1. amorphous S76Se19Ge5: r²SCAN+rVV10 (remark: a learned potential made the glass) volumetric mass density 2.526 g cm⁻³, Young's modulus 9.32 GPa, mean number of nearest neighbours 2.10, mean bond length 2.150 Å, ΔE_f 0.0479 eV per atom
2. amorphous Hf0.6Zr0.25Si0.15O2: r²SCAN+rVV10 (remark: a learned potential made the glass) volumetric mass density 7.415 g cm⁻³, Young's modulus 141 GPa, mean cationic coordination number ⟨CN⟩ 6.10, mean bond length 2.064 Å, ΔE_f -3.59 eV per atom
3. amorphous Fe62B16Co12Si10: r²SCAN (remark: a learned potential made the glass) volumetric mass density 7.179 g cm⁻³, mean number of nearest neighbours 12.2, mean bond length 2.478 Å, ΔE_f -0.0347 eV per atom
4. amorphous HfO2-WO3-Al2O3 (40.9 mol% WO3 and 10.5 mol% Al2O3, balance HfO2): r²SCAN+rVV10 (remark: a learned potential made the glass) volumetric mass density 6.571 g cm⁻³, mean cationic coordination number ⟨CN⟩ 5.37, mean bond length 1.953 Å, ΔE_f -2.94 eV per atom